According to rSCAN, Sn2Cd2STe3 in Pmmm, #47 has a DOS near EF (about ±0.2 eV) of 0.182 states/eV per atom.

According to DFT-PBEsol, the Ag-Cu-Bi compound AgCuBi in I4/mmm, #139 has a DOS near EF (about ±0.2 eV) of 0.420 states/eV per atom.

At the TPSS level, CsTlTaCl6 in P3m1 shows a DOS near EF (about ±0.2 eV) of 1.103 states/eV per atom.

At the DFT-r2SCAN level, niobium tantalum vanadium carbide (NbTa2VC3) in R3m, #160 shows a DOS near EF (about ±0.2 eV) of 0.411 states/eV per atom.

According to DFT-r2SCAN, Sc5SeP4 in R-3m, #166 has a DOS near EF (about ±0.2 eV) of 0.218 states/eV per atom.

According to DFT-HSE06, indium carbide (In4C3) in R-3m, #166 has a DOS near EF (about ±0.2 eV) of 0.013 states/eV per atom.

According to LAK, the K-Au compound K2Au in P6/mmm, #191 (cell parameters taken from K2Cu) has a DOS near EF (about ±0.2 eV) of 0.369 states/eV per atom and an average Fermi velocity of 6.446 10⁵ m/s.

At the TM level, Bi2Te3-type In2Te3 in R-3m (at 1 GPa) shows a DOS near EF (about ±0.2 eV) of 0.245 states/eV per atom.

According to AM05, L10 RhTi (under biaxial strain of +1% in the (001) plane) has a DOS near EF (about ±0.2 eV) of 1.293 states/eV per atom and an average Fermi velocity of 3.471 10⁵ m/s.

According to DFT-r2SCAN, SmNiSi in I41md has a DOS near EF (about ±0.2 eV) of 1.468 states/eV per atom, a spin polarization ratio near the Fermi energy of 58.60 % and a largest single-site spin moment (m_max) of 5.183 μ_B.

At the DFT (LDA) level, strontium oxide (SrO4) in P2/m, #10 (remark: doubtful: a missing or small moment may come from starting with too little spin, or none) shows a DOS near EF (about ±0.2 eV) of 1.165 states/eV per atom.

According to DFT-HSE06, vanadium nickel germanide (VNiGe) in P-6m2, #187 has a DOS near EF (about ±0.2 eV) of 0.524 states/eV per atom and an average Fermi velocity of 4.357 10⁵ m/s.

According to DFT-PBEsol, the Mn-Hg compound Mn5Hg in Cmmm, #65 has a DOS near EF (about ±0.2 eV) of 0.971 states/eV per atom, a spin polarization ratio near the Fermi energy of 12.98 %, a Hill-averaged shear modulus GH of 98.37 GPa, an E_Hill of 250.5 GPa, a largest single-site spin moment (m_max) of 3.280 μ_B and a Hill-averaged Poisson ratio of 0.273.

At the DFT-HSE06 level, Sr2SnAs2 in Immm shows a DOS near EF (about ±0.2 eV) of 0.263 states/eV per atom.

According to WC, Rh5Sn3 in Cmmm (-2.4% biaxial strain in the (001) plane) has a DOS near EF (about ±0.2 eV) of 0.611 states/eV per atom.

At the DFT-HSE06 level, WOCl2 in C2/m (at 3 GPa) shows a DOS near EF (about ±0.2 eV) of 0.176 states/eV per atom.

At the DFT-r2SCAN level, the Ta-Nb compound Ta2Nb3 in I4/mmm, #139 shows a DOS near EF (about ±0.2 eV) of 1.419 states/eV per atom, a Hill-averaged shear modulus GH of 46.37 GPa, an E_Hill of 128.5 GPa, an elastic stiffness c11 of 265.5 GPa, an elastic stiffness c12 of 145.2 GPa and an elastic stiffness c13 of 147.0 GPa.

At the DFT-PBEsol level, hafnium tin carbide (Hf3SnC4) in Pm, #6 shows a DOS near EF (about ±0.2 eV) of 0.375 states/eV per atom.

According to optB88-vdW, the Mo-Ir-Pt-Ag compound Mo4Ir2PtAg in Pmm2, #25 (under biaxial strain of +0.75% in the (001) plane) has a DOS near EF (about ±0.2 eV) of 0.596 states/eV per atom.

At the LDA (VWN) level, YInPo2 in R-3m, #166 shows a DOS near EF (about ±0.2 eV) of 0.129 states/eV per atom.

According to DFT-PBEsol, zirconium titanium vanadium germanide (Zr3TiV2Ge4) in Amm2, #38 has a DOS near EF (about ±0.2 eV) of 0.618 states/eV per atom.

According to MS-PBEl, the Hf-Pd-Ni-Al compound HfPdNiAl in F-43m, #216 has a DOS near EF (about ±0.2 eV) of 0.632 states/eV per atom and an average Fermi velocity of 4.373 10⁵ m/s.

At the PBEsol+SOC level, strontium rhodium cadmium nitride (Sr2RhCdN) in P4/mmm, #123 shows a DOS near EF (about ±0.2 eV) of 0.394 states/eV per atom.

At the DFT-PBEsol level, In4NPAs2 in P3m1 (at 1 GPa) shows a DOS near EF (about ±0.2 eV) of 0.105 states/eV per atom.

According to rev-vdW-DF2, CaNS3 in R-3 has a DOS near EF (about ±0.2 eV) of 0.167 states/eV per atom.

According to DFT-PBEsol, FeCuLuBaO5 in P4mm, #99 (remark: not the ground state) has a DOS near EF (about ±0.2 eV) of 0.257 states/eV per atom, a spin polarization ratio near the Fermi energy of -13.90 % and a largest single-site spin moment (m_max) of 3.407 μ_B.

At the AM05 level, palladium silicide (Pd2Si) in P6_3/mmc, #194 shows a DOS near EF (about ±0.2 eV) of 0.445 states/eV per atom.

According to DFT-PBEsol, Nb6MoCo in Pmmm has a DOS near EF (about ±0.2 eV) of 0.766 states/eV per atom.

According to rSCAN, the W-Ir-Pt-Ag compound W4Ir2PtAg in Pmm2, #25 has a DOS near EF (about ±0.2 eV) of 0.499 states/eV per atom.

According to DFT-PBEsol, the Ta-Nb-Sn compound TaNbSn4 in I422, #97 (under biaxial strain of +4.5% in the (110) plane) has a DOS near EF (about ±0.2 eV) of 0.651 states/eV per atom, an energy relative to the unstrained structure of 56.38 meV/atom and a mean in-plane stress (negative in compression) of 8.204 GPa.

At the optPBE-vdW level, Y4SeS3 in Cmmm shows a DOS near EF (about ±0.2 eV) of 0.402 states/eV per atom.

According to DFT-PBEsol, indium aluminum telluride (In2AlTe4) in I-4, #82 has a DOS near EF (about ±0.2 eV) of 0.362 states/eV per atom.